DFT results

The (101) surface of Al3 Ir1 Rh2 in P4/mmm (11.3 Å film) was studied in r2SCAN+SOC (remark: doubtful: it includes the strain energy of another functional's geometry), where its γ_surf equals 2.55 J/m².
Within HSE06, the (100) surface of N2 O1 Zr2 in I4/mmm (10.0 Å film) is found to have a γ_surf of 1.11 J/m².
The (100) surface of Ca1 N2 Ti1 in Pmmn (9.0 Å film) was studied in PET-OMAD-S (machine-learned potential), where its γ_surf equals 1.29 J/m².
The (110) surface of Al1 La1 Zn1 in C2/m (15.8 Å film) was studied in r²SCAN, where its γ_surf equals 1.34 J/m².
The (100) surface of Nb1 Pd1 in C2/m (13.6 Å film) was studied in MS1 (remark: doubtful: it includes the strain energy of another functional's geometry), where its γ_surf equals 1.96 J/m².
Within MACE-MPA-0 (machine-learned potential), the (11-20) surface of ordered Ta0.5Nb0.5W2 in P-3m1 (6.8 Å film) is found to have a γ_surf of 2.96 J/m².
Within PBEsol, the (100) surface of Cu1 O2 Rb1 in C2/c (15.9 Å film) is found to have a γ_surf of 0.48 J/m².
Within r2SCAN+SOC, the (001) surface of Cu2 Hf1 S2 Se1 in C2/m (13.3 Å film) (remark: doubtful: it includes the strain energy of another functional's geometry) is found to have a γ_surf of 0.43 J/m².
Within PET-OMAD-S (machine-learned potential), the (001) surface of TiV5W6 in Immm (19.5 Å film) is found to have a γ_surf of 3.11 J/m².
The (11-20) surface of Au2 Ga2 Sc1 Y1 in P-3m1 (8.8 Å film) was studied in r2SCAN+SOC, where its γ_surf equals 1.57 J/m².
Within SevenNet-l3i5 (machine-learned potential), the (001) surface of Ni1 Si1 Zr1 in I4/mmm (19.4 Å film) is found to have a γ_surf of 1.75 J/m².
Within HSE06, the (100) surface of Au1 Cs2 H5 in I4mm (12.4 Å film) is found to have a γ_surf of 0.14 J/m².
Within LDA, the (010) surface of Li2 O4 Pb1 Rb2 in C2/m (5.1 Å film) (remark: doubtful: it includes the strain energy of another functional's geometry) is found to have a γ_surf of 1.20 J/m².
Within LDA, the (100) surface of AgCl (silver monochloride) in P42/mnm (7.1 Å film) is found to have a γ_surf of 0.11 J/m².
Within optPBE-vdW, the (110) surface of Ti8Ta in I4/mmm (6.1 Å film) (remark: doubtful: it includes the strain energy of another functional's geometry) is found to have a γ_surf of 1.68 J/m².
The (11-20) surface of Cu2 K1 Na1 Te2 in P-3m1 (4.4 Å film) was studied in PBEsol, where its γ_surf equals 0.43 J/m².
Within PBEsol, the (100) surface of Ir1 Sn4 in P4/nbm (12.7 Å film) is found to have a γ_surf of 1.09 J/m².
Within HISS+SOC, the (010) surface of InBi (indium monobismuthide) in Pmmn (11.3 Å film) (remark: doubtful: it includes the strain energy of another functional's geometry) is found to have a γ_surf of 0.30 J/m².
Within MACE-MPA-0 (machine-learned potential), the (101) surface of Pt1 Ru2 Ti3 in P4/mmm (5.9 Å film) is found to have a γ_surf of 2.28 J/m².
The (010) surface of Y6AuSe5 in C2/m (18.2 Å film) was studied in PET-MAD-S 1.6 (machine-learned potential), where its γ_surf equals 0.82 J/m².
The (010) surface of La1 Sb6 Y5 in C2/m (6.5 Å film) was studied in LDA (remark: doubtful: it includes the strain energy of another functional's geometry), where its γ_surf equals 1.34 J/m².
The (010) surface of ordered CdSe0.5Te0.5 in Pmc21 (7.7 Å film) was studied in HSE06, where its γ_surf equals 0.22 J/m².
Within HSE06, the (110) surface of Pb4 S5 Sn1 in I4/m (6.6 Å film) is found to have a γ_surf of 0.25 J/m².
The (100) surface of Cd3 Mg2 S3 Se2 in Imm2 (4.2 Å film) was studied in HISS (remark: doubtful: it includes the strain energy of another functional's geometry), where its γ_surf equals 0.40 J/m².
Within BEEF-vdW, the (110) surface of TiTaMoIr in F-43m (6.6 Å film) (remark: doubtful: it includes the strain energy of another functional's geometry) is found to have a γ_surf of 2.80 J/m².
The (10-11) surface of Ti8Ta6Al in R-3 (11.8 Å film) was studied in r2SCAN+SOC (remark: doubtful: it includes the strain energy of another functional's geometry), where its γ_surf equals 2.43 J/m².
Within MACE-MPA-0 (machine-learned potential), the (10-10) surface of WMoC in P-3m1 (5.3 Å film) is found to have a γ_surf of 3.07 J/m².
Within PET-OMAD-S (machine-learned potential), the (11-20) surface of Au2 Pd1 in R-3m (8.5 Å film) is found to have a γ_surf of 1.44 J/m².
Within PBEsol, the (11-20) surface of hexagonal gadolinium sesquioxide (7.4 Å film) is found to have a γ_surf of 1.35 J/m².
The (10-10) surface of Al3 Cu1 Ti2 in P63/mmc (4.4 Å film) was studied in r²SCAN, where its γ_surf equals 1.82 J/m².
Within HSE06, the (110) surface of Co5 Si1 in P4/mmm (3.6 Å film) (remark: doubtful: it includes the strain energy of another functional's geometry) is found to have a γ_surf of 1.68 J/m².
Within PBEsol, the (110) surface of Ge1 Pd5 Ru1 Si2 in Amm2 (3.5 Å film) is found to have a γ_surf of 1.74 J/m².